{"formula": "MoAl2Sr3O9", "sg": "P-3m1", "xc": "HSE06 hybrid DFT", "optical dielectric constant": 4.28, "refractive index": 2.07, "linear birefringence": 0.004, "reflectivity below the band gap": 0.121, "electronic polarizability [Å³ per formula unit]": 21.2}